HSE06 predicts that a Cl atom occupying a S lattice site (site 1 of 2) in MgCu2SiS3Se (space group Cm) (1 in every 15 substituted) has a unit cell dimension a of 5.478 Å, a cell parameter along the b axis of 5.476 Å, a c-axis length of 6.648 Å, a mean dopant-site bond length (CN = 4) of 2.561 Å and a change in cell volume per atom of 1.574 %.